First-principles data

Within ωB97X-D3(BJ), the transition state of the gas-phase protolysis AlH(CH3)2 + H2 → AlH2(CH3) + CH4 (singlet path) is found to have a length of the developing hydrogen–carbon bond of 1.48 Å and a Mayer bond order (MBO) of the H–C bond being formed of 0.30.

the AlH(C2H5)2 + H2 → AlH2(C2H5) + C2H6 protolysis transition state in the gas phase (singlet path) was studied in ωB97X-D3(BJ), where its length of the developing hydrogen–carbon bond equals 1.50 Å and its Mayer bond order (MBO) of the H–C bond being formed equals 0.27.

the Al(CH3O)(CH3)2 + CH3OH → Al(CH3O)2(CH3) + CH4 protolysis transition state in the gas phase (singlet path) was studied in ωB97X-D3(BJ), where its length of the developing hydrogen–carbon bond equals 1.48 Å and its Mayer bond order (MBO) of the H–C bond being formed equals 0.39.

the reactant complex of the gas-phase protolysis Pt(CH3)2(cod) + CH3CH(CH3)OH → Pt(CH3CH(CH3)O)(CH3)(cod) + CH4 (singlet; cod: 1,5-cyclooctadiene) was studied in ωB97X-D3(BJ), where its H-C bond distance (bond that forms during the reaction) equals 2.77 Å and its Mayer bond index of the H-C bond that the reaction creates equals 0.00.

Within ωB97X-D3(BJ), the transition state of the gas-phase protolysis Rh(MeCp)(chd) + CH3CH2OH → Rh(CH3CH2O)(chd) + MeCpH (singlet path; MeCpH: 1-methylcyclopentadiene, chd: 1,3-cyclohexadiene) is found to have a length of the developing hydrogen–carbon bond of 1.31 Å and a Mayer bond order (MBO) of the H–C bond being formed of 0.57.

Within ωB97X-D3(BJ), the transition state of the gas-phase protolysis Ga(C2H5)(OH)2 + H2O → Ga(OH)3 + C2H6 (singlet path) is found to have a length of the developing hydrogen–carbon bond of 1.44 Å and a Mayer bond order (MBO) of the H–C bond being formed of 0.40.

the transition state of the gas-phase protolysis TaCp(CO)4 + HCl → TaCl(CO)4 + CpH (singlet path) was studied in ωB97X-D3(BJ), where its length of the developing hydrogen–carbon bond equals 1.22 Å and its Mayer bond order (MBO) of the H–C bond being formed equals 0.63.

the product complex of the gas-phase protolysis Ru(MeCp)2 + N2H4 → Ru(NH2NH)(MeCp) + MeCpH (singlet; MeCpH: 1-methylcyclopentadiene) was studied in ωB97X-D3(BJ), where its H-C bond distance (bond that forms during the reaction) equals 1.10 Å and its Mayer bond index of the H-C bond that the reaction creates equals 0.93.

Within ωB97X-D3(BJ), the transition state of the gas-phase silylation Ti(CH3)2Cp2 + SiH4 → Ti(SiH3)(CH3)2Cp + CpH (singlet path) is found to have a length of the developing hydrogen–carbon bond of 1.19 Å and a Mayer bond order (MBO) of the H–C bond being formed of 0.69.

Within ωB97X-D3(BJ), the gas-phase protolysis MoHCp(CO)3 + CH3OH → MoH(CH3O)(CO)3 + CpH is found to have a r(H–C) for the bond formed in the second product of 1.11 Å and a BO_Mayer(H–C) of the new bond in product 2 of 0.92.

the transition state of the gas-phase protolysis In(CH3)(OH)2 + H2O → In(OH)3 + CH4 (singlet path) was studied in ωB97X-D3(BJ), where its length of the developing hydrogen–carbon bond equals 1.41 Å and its Mayer bond order (MBO) of the H–C bond being formed equals 0.47.

the reactant complex of the gas-phase protolysis Al(CH3CH(CH3)O)(CH3)F + HF → Al(CH3CH(CH3)O)F2 + CH4 (singlet) was studied in ωB97X-D3(BJ), where its H-C bond distance (bond that forms during the reaction) equals 3.49 Å and its Mayer bond index of the H-C bond that the reaction creates equals 0.00.